Computed values

We ran Boltzmann equation in PBEsol on BeCdSn$_{2}$P$_{4}$ [I$\bar{4}$] (temperature: 300) and found that its average phonon thermal conductivity at 300 K from Boltzmann transport with the PBEsol functional is 18.07 W/m-K, its smallest principal value of the PBEsol BTE lattice thermal conductivity tensor at 300 K is 16.59 W/m-K, its ratio of highest to lowest directional lattice thermal conductivity at 300 K from the Boltzmann transport equation with PBEsol is 1.13, its mean relative phonon linewidth at 300 K (BTE, PBEsol) is 0.64 % and its coherence fraction κ$_{C}$/κ$_{L}$ at 300 K (PBEsol, BTE) is 0.32 %.

When Zr$_{3}$TlO [Pm$\bar{3}$m] is calculated with r²SCAN, the net spin moment is 0.39 Bohr magnetons per atom.

We ran r²SCAN on the Ho$_{3}$Pd$_{3}$Ga$_{8}$ (112) surface [Immm] and found that its surface energy σ is 1.36 J m-2.

When Ag2CdSnSeS3 [Cm] is calculated with TASK, the calculated E$_{g}$^dir − E$_{g}$ (TASK) is 0.00 eV.

We ran Boltzmann equation in r²SCAN on Sc$_{3}$AsTe$_{3}$ [P2$_{1}$/m] (temperature: 300) and found that its r2SCAN average phonon linewidth-to-frequency ratio at 300 K is 1.3 % and its ratio of coherence conductivity κ$_{c}$ to total lattice thermal conductivity κ$_{L}$ at 300 K (BTE with the r2SCAN functional) is 3.73 %.

We ran r²SCAN on Ga$_{2}$AlN$_{3}$ [Cmc2$_{1}$] (temperature: 300) and found that its r2SCAN BTE lattice thermal conductivity along c at 300 K is 127.48 W/m-K.

We ran r²SCAN on CaPtP [P$\bar{6}$m2] and found that its E$_{f}$ is -1.27 eV per atom.

When Ga2SbP [I-42d] is calculated with HSE06+D3, the calculated smallest direct gap is 1.75 eV, the ρ is 5.21 g/cc and the energy above the lowest-energy combination of other phases is 33 meV per atom.

When Ca2PdCu2 [Immm] is calculated with r²SCAN, the net spin moment is 0.00 Bohr magnetons per atom.

We ran HSEsol on Cs$_{2}$Te$_{3}$ [Pnma] and found that its calculated smallest direct gap is 1.55 eV, its calculated band gap with SOC is 1.40 eV, its ρ is 4.98 g/cc and its energy above the lowest-energy combination of other phases is 5 meV per atom.

When V2Si2O7 [Fd-3m] is calculated with HSE06, the calculated smallest direct gap is 3.66 eV, the ρ is 4.77 g/cc and the energy above the lowest-energy combination of other phases is 107 meV per atom.

When the Sc$_{2}$CoGa$_{8}$ (101) surface [P4/mmm] (no spin) is calculated with r²SCAN, the vacuum work function is 4.08 eV.

When hexagonal GeO$_{2}$ is calculated with r²SCAN, the shear modulus is 27 GPa and the modulus of elasticity in tension is 67 GPa. Experiment gives GeO2 (amorphous) a shear modulus of 18.7 GPa (glass, listed for glass transition range) and a Young's modulus of 43 GPa.

When Na$_{6}$Ge$_{2}$S$_{7}$ [C2/c] is calculated with HSE06, the HSE06 hole complexity factor is 1.7, the hole mass m$_{h}$ along the lowest-mass direction with the HSE06 hybrid functional is 3.27 m_0, the largest principal hole effective mass (HSE06) is 13.64 m_0, the minimum same-k energy spacing between the topmost valence band and the next near the valence band maximum in HSE06 is 0.00 eV, the assured hole Fermi surface complexity factor (HSE06) is 1.3 and the assured HSE06 hole DOS effective mass is 4.51 m_0.

When the BiMoO$_{4}$ (131) surface [Cmcm] is calculated with r²SCAN, the surface energy σ is 0.98 J m-2.

We ran phonons alone in r²SCAN, at 300 K on Li$_{3}$CaGa$_{2}$ [Cmcm] (spin-orbit: if heavy) and found that its resistivity due to electron-phonon scattering at 300 K is 41.30 μΩ cm and its r2SCAN electron mean free path at 300 K, including any spin-orbit correction is 4.5 nm.